| crystal | symmetry | case | theory | remark | defect formation enthalpy ΔH_f [eV] |
|---|---|---|---|---|---|
| TaPt3Se6Te2 | P3m1, no. 156 | neutral tellurium-on-platinum antisite (Te_Pt) (site 3 of 3), 36-atom supercell, elemental reference states | r2SCAN+D3(BJ) | - | 1.81 |
| Cu2RhSe4 | P2/m, no. 10 | neutral nitrogen interstitial (N_i), 28-atom supercell, elemental reference states | r2SCAN+D3(BJ) | doubtful: it includes the strain energy of another functional's geometry | 2.46 |
| Hf2Al2Si2C5 | R3m | neutral Si-on-Al antisite (3-fold site), 44-atom cell, from the pure elements | DFT-HSE06 | doubtful: it includes the strain energy of another functional's geometry | 1.72 |
| La2IrRhP2O2 | P-4m2 | neutral O vacancy (site 2 of 2), 32-atom cell, from the pure elements | SevenNet-0 (machine-learned potential) | - | 4.50 |
| CeCuAl | P-62m | neutral Cu vacancy (next to 3 Al and 6 Ce), 27-atom cell, from the pure elements | DFT-PBEsol | - | 0.76 |
| MoCo2Ni | I4/mmm, no. 139 | neutral molybdenum vacancy (V_Mo), 32-atom supercell, elemental reference states | DFT-r2SCAN | doubtful: the cells may differ in a second way, such as a distortion that only some of them made, so their differences needn't come from the stated change | 1.19 |
| SrPdAg4 | F-43m, no. 216 | neutral palladium-on-silver antisite (Pd_Ag), 24-atom supercell, elemental reference states | SOGGA | doubtful: it includes the strain energy of another functional's geometry | -0.19 |
| Mg5Zn | P4/mmm, no. 123 | neutral oxygen interstitial (O_i), Zn-rich environment, 54 atoms per supercell | DFT-PBEsol | - | -4.18 |
| RhNiAl2 | P4/mmm | neutral Al-on-Ni antisite (next to 8 Al, 1 Ni and 5 Rh), 24-atom cell, from the pure elements | DFT (LDA) | doubtful: it includes the strain energy of another functional's geometry | 1.42 |
| Y3Rh2AuIn3 | P31m | neutral Rh vacancy, 27-atom cell, from the pure elements | DFT-HSE06 | doubtful: it includes the strain energy of another functional's geometry | 1.90 |
| Zr4IrGa | P4/mcc, no. 124 | neutral zirconium-on-iridium antisite (Zr_Ir), 24-atom supercell, elemental reference states | r2SCAN+SOC | doubtful: it includes the strain energy of another functional's geometry | 3.24 |
| In3AlN3As | Pm | neutral In-on-Al antisite, 32-atom cell, from the pure elements | DFT (LDA) | doubtful: it includes the strain energy of another functional's geometry | 2.31 |
| Mg4IrCu | P4/mmm | neutral Cu-on-Mg antisite (13-fold site), 24-atom cell, from the pure elements | optPBE-vdW | - | 0.75 |
| In6P3As2Sb | P1, no. 1 | neutral antimony-on-phosphorus antisite (Sb_P) (site 3 of 3), 36-atom supercell, elemental reference states | r2SCAN+D4 | - | 0.36 |
| MnCoP6 | C2/m, no. 12 | neutral cobalt-on-manganese antisite (Co_Mn), 32-atom supercell, elemental reference states | DFT-PBEsol | - | -1.13 |
| Sn3SiGe4 | Amm2, no. 38 | neutral tin vacancy (V_Sn) (next to 2 Ge, 1 Si and 1 Sn), 32-atom supercell, elemental reference states | DFT-PBEsol | doubtful: a label or description may not fit the structure that was computed | 1.56 |
| Au4Ag3Al | P4/mmm | neutral Au vacancy (12-fold site), 32-atom cell, from the pure elements | r2SCAN+D4 | - | 0.97 |
| W3RhB3 | Cmcm | neutral B interstitial, 42-atom cell, from the pure elements | r2SCAN-L | doubtful: it includes the strain energy of another functional's geometry | 3.45 |
| TiNbMoAl5 | P4/mmm, no. 123 | neutral aluminum vacancy (V_Al) (next to 6 Al, 2 Mo, 2 Nb and 2 Ti), 32-atom supercell, elemental reference states | DFT-r2SCAN | - | 2.11 |
| Rh3Bi2S2 | I213 | neutral H interstitial, 28-atom cell, from the pure elements | r2SCAN+D3(BJ)-ATM | - | 0.41 |
| Nb6Mo5Rh | C2/m, no. 12 | neutral rhodium-on-molybdenum antisite (Rh_Mo) (site 2 of 3), 24-atom supercell, elemental reference states | DFT-PBEsol | - | -0.49 |
| RhPt3Al4 | R3, no. 146 | neutral aluminum vacancy (V_Al) (next to 6 Al, 6 Pt and 1 Rh), 32-atom supercell, elemental reference states | DFT-HSE06 | doubtful: it includes the strain energy of another functional's geometry | 3.31 |
| WSi5C6 | Pmm2, no. 25 | neutral tungsten vacancy (V_W), 48-atom supercell, elemental reference states | r2SCAN+SOC | doubtful: it includes the strain energy of another functional's geometry | 1.76 |
| Ru8GeSi7 | P4/mmm, no. 123 | neutral silicon vacancy (V_Si) (site 4 of 5), 32-atom supercell, elemental reference states | DFT-r2SCAN | - | 1.21 |
| W2MoVTe8 | P3m1 | neutral Te vacancy (site 2 of 8), 36-atom cell, from the pure elements | rVV10 | - | 0.77 |
| SiBiTe3 | - | neutral Si-on-Bi antisite in a sheet, 30-atom cell, from the pure elements | DFT (LDA) | doubtful: it includes the strain energy of another functional's geometry | 1.37 |
| HfGaS | P4/nmm, no. 129 | neutral sulfur vacancy (V_S), 48-atom supercell, elemental reference states | DFT-r2SCAN | - | 4.12 |
| CaSO4 | I41/a, no. 88 | neutral sulfur vacancy (V_S), 24-atom supercell, elemental reference states | DFT-r2SCAN | - | 9.72 |
| Fr2CuF6 | Fm-3m, no. 225 | neutral hydrogen interstitial (H_i), 36-atom supercell, elemental reference states | DFT-PBEsol | doubtful: the cell isn't fully relaxed | 1.82 |
| AgTeF6 | Fm-3m, no. 225 | neutral silver vacancy (V_Ag), 32-atom supercell, elemental reference states | r2SCAN+SOC | - | 0.54 |
| Ag5Zn2Ga4 | P-1, no. 2 | neutral silver vacancy (V_Ag) (site 3 of 3), 33-atom supercell, elemental reference states | DFT-PBEsol | - | 0.68 |
| Cd4Zn4S7Te | Pm, no. 6 | neutral tellurium-on-cadmium antisite (Te_Cd) (site 4 of 4), 32-atom supercell, elemental reference states | DFT-HSE06 | doubtful: it includes the strain energy of another functional's geometry | 3.47 |